First-principles data

Within rev-vdW-DF2 on r²SCAN+rVV10 geometries, one triplet O2 molecule in phosphosilicate glass (P/Si molar ratio 0.125, simulated as Si$_{32}$P$_4$O$_{74}$) (site: one cell's bottleneck, ring: 9 Si, 1 P, 10 O, center to nearest atom of undisturbed glass: 1.44 Å, shortest contact: O–O 2.55 Å) (remark: not checked against measurements; the glass is a bond-switching model; the search can miss sites where the gas takes an electron or reacts) is found to have an energy barrier for permeation from the gas phase to the highest saddle point on the most favourable path through the glass of 0.81 eV and a diffusion energy barrier ΔE$_{diff}$ (top of the easiest pathway through the glass, with the lowest-energy site as zero) of 1.13 eV.
One CO molecule in low-density amorphous SiO$_2$ network (closest guest–host pair C···O at 2.85 Å, in one cell's bottleneck, bounded by a ring of 9 Si plus 9 O and centred 2.88 Å from the nearest atom of the glass without the guest) was studied in PBE0-D3(BJ) on r²SCAN+rVV10 geometries (remark: not checked against measurements; the glass is a bond-switching model), where its energy barrier for permeation from the gas phase to the highest saddle point on the most favourable path through the glass equals -0.11 eV and its diffusion energy barrier ΔE$_{diff}$ (top of the easiest pathway through the glass, with the lowest-energy site as zero) equals 0.22 eV.